Simulation summary

PBE0@PBE predicts that the (110) surface of 3C-SiC (F-43m) (6.2 Å film, hydrogen-capped) has a theoretical smallest valence-to-conduction band gap at the same k-point of 4.082 eV. As measured, bulk SiC (3C, F-43m) has a smallest direct gap of 6.0 eV (298 K). PBEsol gives the (100) Hg2In surface (I4/mmm) (9.2 Å thick film) a mean nearest-neighbour distance of 3.134 angstrom, a film thickness measured between the outermost atomic centers of 7.503 angstrom and a shortest interatomic distance d_min of 3.122 angstrom. rVV10 gives a neutral S-on-W antisite in NbW2MoS8 (P-6m2) (36-atom cell, from the pure elements) a ΔEf of 5.64 eV. PBEsol predicts that the (010) surface of Ti2N2O (Cmc21) (12.0 Å film) has a theoretical energy gap of 2.02 eV. PBE gives neutral interstitial lithium (Li_i) in MgO2Zn (R-3m) (28-atom supercell under +2.4% (0001) biaxial strain ({111} of the parent cubic lattice)) a theoretical widest gap in the density of states around EF of 2.394 eV and a theoretical E_LUMO − E_HOMO of 0.000 eV. When Mg0.5Zn0.5O (alloy) is measured, the band gap is 4.5 eV (film). RPBE predicts that the (100) SiTi surface (Cmmm) (10.9 Å thick film) (remark: doubtful: it includes the strain energy of another functional's geometry) has a specific surface energy of 1.38 J/m2. RPBE predicts that the (110) surface of zinc-blende CdSe (F-43m) (4.3 Å film) has an E_vac − E_CBM of 3.61 eV. As measured, CdSe (hexagonal, P63mc) has an electron affinity of 4.95 eV. HSE06@PBE predicts that zinc-blende GaP has a theoretical energy gap of 2.24 eV. When GaP (F-43m) is measured, the band gap is 2.26 eV (zinc blende, indirect). PBE gives Ba3TiNb2O9 (P-3m1) a cell volume per atom of 13.8 Å³ per atom. rSCAN gives Al2GaIn2N6Sc (Cm) (remark: doubtful: it includes the strain energy of another functional's geometry) a formation enthalpy of -0.93 eV atom⁻¹. PBE predicts that a (100) film of TiPt (about 9 Å thick, with Au for the outermost Pt) has a near-Fermi-level density of states (DOS, window half-width ≈ 0.2 eV) of 1.262 states/eV per atom. MACE-MPA-0 (machine-learned potential) gives CrTiZrN3 (Imm2) a cell volume per atom of 10.2 Å³ per atom.